We ran RPBE//rev-vdW-DF2 on the reaction HCO* → CO* + H* on Ru(0001) (remark: not checked against measurements) and found that its reaction energy for separately adsorbed reactants and products is -1.28 eV.